DFT results

bare W(110) slab, reaction MoCp2H2 → MoH(C5H5)2* + H* (MoCp2H2 = bis(cyclopentadienyl)dihydridomolybdenum), supercell area 1.13 nm², p_gas = 10 Pa by transition-state theory on r²SCAN+rVV10 (remark: this method missed its lab check on sticking probabilities) → log10 of the backward rate constant (s⁻¹) at 250 °C 7.8, log10 of the reactive uptake coefficient at 250 °C 0.0
amorphous Al₂O₃ surface with an OH density of 7.2 nm⁻², reaction C5HF6O2* + H2 → Hhfac + H* at a full inhibitor layer of hexafluoroacetylacetone (enol) (bound by Hhfac + OH* → C5HO2F6* + H2O; 2.7 per nm²), supercell area 1.11 nm², p_gas = 10 Pa by transition-state theory on HSE06-D3(BJ)//r²SCAN+rVV10 (remark: r2SCAN+rVV10 missed its lab check on layers' densities and losses; one patch of a glass that a learned potential made; the slab has a lower form) → log10 of the backward rate constant (s⁻¹) at 250 °C 11.9, log10 of the reactive uptake coefficient at 250 °C -18.8
bare TiN(100), reaction RuO4 → RuO3* + O* at a full inhibitor layer of acetylacetone (enol) (bound by Hacac → C5H7O2* + ½ H2; 3.4 per nm²), less one molecule per cell,, 1.78 nm² cell, gas at 10 Pa by transition-state theory on rev-vdW-DF2//r²SCAN+rVV10 (remark: not checked against measurements; from a constrained structure, not a true saddle; other bonds change too; with estimated vibrations) → log10 of the backward rate constant (s⁻¹) at 250 °C 7.0
amorphous SiO₂ surface with an OH density of 4.1 nm⁻², reaction O-H* + Ru(PhEt)(Et-chd) → O-Ru(PhEt)(Et-chd·H)* (Ru(PhEt)(Et-chd) = (1-ethyl-1,4-cyclohexadiene)(ethylbenzene)ruthenium), supercell area 1.45 nm², p_gas = 10 Pa by transition-state theory on HSE06-D3(BJ)//r²SCAN+rVV10 (remark: r2SCAN+rVV10 missed its lab check on sticking probabilities; a higher saddle may lie on the way; a lower path may exist; an approximate top, which may be no true saddle; one patch of a glass that a learned potential made; the slab has a lower form) → log10 of the backward rate constant (s⁻¹) at 250 °C 8.3